r²SCAN+rVV10 run on SrSn₂As₂(0001) on a MgCu₂(111) substrate finished: interfacial work of separation = 1.27 J/m², shortest film–substrate distance = 2.65 Å, CPD = -0.72 eV
r²SCAN+rVV10 run on CuZn(110) deposited on Pt-terminated PtCoO₂(0001) (remark: this method failed its lab check) finished: interfacial work of separation = 5.01 J/m², work of adhesion (lesser of the work of separation and twice the metal surface energy) = 3.23 J/m², wetting angle = 0 °
r²SCAN+rVV10 run on Hf₅Si₃(101̄0) on a Pb₂OClF(010) substrate (remark: this method failed a lab check: work of separation) finished: interfacial work of separation = 1.27 J/m²
r²SCAN+rVV10 run on Co₂FeSi(100) on a SiS₂(010) substrate (remark: this method failed a lab check: work of separation) finished: interfacial work of separation = 2.13 J/m²
r²SCAN+rVV10 run on LaRh(010) on a Ba₅Sb₄(100) substrate (remark: this method failed a lab check: work of separation) finished: interfacial work of separation = 1.09 J/m²
r²SCAN+rVV10 run on Ca₂Si(011) on a BaCu₄S₃(010) substrate finished: interfacial work of separation = 1.10 J/m², shortest film–substrate distance = 2.65 Å, interface dipole = -0.01 eV
r²SCAN+rVV10 run on Cu₁₅Si₄(110) on a Li₃Sb(110) substrate (remark: this method failed a lab check: work of separation) finished: interfacial work of separation = 1.88 J/m²
r²SCAN+rVV10 run on P21212 Pd7Se4(110) on R-3m KNdTe2(10-14) (remark: this method failed a lab check: work of separation) finished: interfacial work of separation = 0.89 J/m²
r²SCAN+rVV10 run on TiSi₂(010) (Cmcm) on an AlInP₂(001) [zincblende (100)] substrate (remark: this method failed a lab check: work of separation) finished: interfacial work of separation = 1.81 J/m²
r²SCAN+rVV10 run on Ni₃P(110) on an Y₂C(0001) substrate finished: interfacial work of separation = 3.15 J/m², shortest film–substrate distance = 2.66 Å, CPD = 0.88 eV
r²SCAN+rVV10 run on TaIrTe₄(001) on a K(111) substrate finished: interfacial work of separation = 0.71 J/m², shortest film–substrate distance = 3.33 Å, CPD = 2.37 eV
r²SCAN+rVV10 run on Ag(111) on B-ended NbB2(0001) (aluminium diboride structure) finished: interfacial work of separation = 2.36 J/m², work of adhesion (lesser of the work of separation and twice the metal surface energy) = 2.36 J/m², wetting angle = 25 °, interfacial separation = 2.23 Å
r²SCAN+rVV10 run on TbTe(100) on a Cu₂GeS₃(010) substrate (remark: this method failed a lab check: work of separation) finished: interfacial work of separation = 1.54 J/m²
r²SCAN+rVV10 run on NiSi(001) on an AgCu₂PS₄(110) substrate (remark: this method failed a lab check: work of separation) finished: interfacial work of separation = 1.06 J/m²
r²SCAN+rVV10 run on Pnnm FeSe2(001) on Cmcm BaPdS2(110) finished: interfacial work of separation = 0.60 J/m², shortest film–substrate distance = 2.21 Å, interface dipole = 1.78 eV
r²SCAN+rVV10 run on CrB₄(001) on a hexagonal MoTe₂(0001) substrate (remark: this method failed a lab check: work of separation) finished: interfacial work of separation = 0.82 J/m²
r²SCAN+rVV10 run on YH₂(111) on a MoB(001) substrate finished: interfacial work of separation = 2.93 J/m², shortest film–substrate distance = 1.82 Å, CPD = -1.75 eV
r²SCAN+rVV10 run on Pnma SrCaSn(100) on R-3c AlF3(01-12) finished: interfacial work of separation = 0.60 J/m², shortest film–substrate distance = 2.29 Å, interface dipole = -1.36 eV
r²SCAN+rVV10 run on LaMg(110) on a ZrGe₂(021) substrate finished: interfacial work of separation = 2.50 J/m², shortest film–substrate distance = 2.67 Å, CPD = -1.35 eV
r²SCAN+rVV10 run on Si₃Ge(110) [diamond structure (100)] on a Ca₂SnO₄(010) substrate finished: interfacial work of separation = 2.73 J/m², shortest film–substrate distance = 1.64 Å, interface dipole = 0.32 eV
r²SCAN+rVV10 run on I4/mmm Gd2BiO2(001) on R-3m CuGaO2(01-12) (remark: this method failed a lab check: work of separation) finished: interfacial work of separation = 1.88 J/m²
r²SCAN+rVV10 run on RuAl(110) deposited on PdSi(011) (remark: this method failed its lab check) finished: interfacial work of separation = 3.10 J/m², work of adhesion (lesser of the work of separation and twice the metal surface energy) = 3.10 J/m², wetting angle = 82 °
r²SCAN+rVV10 run on MgH₂(100) on a MgB₇(011) substrate finished: interfacial work of separation = 2.05 J/m², shortest film–substrate distance = 1.23 Å, interface dipole = -0.89 eV
r²SCAN+rVV10 run on Pt(111) deposited on polar orthorhombic hafnia-structured HfO₂(110) (remark: this method failed a lab check: a work of adhesion's change between two substrates) finished: interfacial work of separation = 1.69 J/m², work of adhesion (lesser of the work of separation and twice the metal surface energy) = 1.69 J/m², wetting angle = 101 °